Simulation summary

Task: estimate the DFT (r2SCAN) result for cubic InPd3 (Pm-3m) (-0.75% biaxial strain in the (111) plane).
Answer: lattice constant a 3.988 Å, density 11.37 g/cm³, mean distance to the nearest neighbour 2.806 Å, shortest distance from In to its first shell of neighbours 2.806 Å, longest distance from In to its first shell of neighbours 2.833 Å and strain normal to the (111) plane 0.678 %

Q: What does DFT (r2SCAN) give for orthorhombic Al2TaNb (Cmmm)?
A: The density is 8.193 g/cm³, the mean distance to the nearest neighbour is 2.819 Å, the lattice constant a is 5.644 Å, the lattice constant b is 8.353 Å, the lattice constant c is 2.819 Å and the mean distance from the Nb site to its 12 nearest neighbours is 2.865 Å.

Q: What does DFT (r2SCAN) give for Mg2SnSiO6 (C2/m) (remark: doubtful: the cell and its end members may not have kept one structure)?
A: The energy of mixing from MgSiO3 and MgSnO3 in the Cmcm structure is 49.06 meV/atom.

Q: What does DFT (PBEsol) give for tetragonal TiZnAg2S4 (I-4)?
A: The energy of formation is -0.69 eV/atom.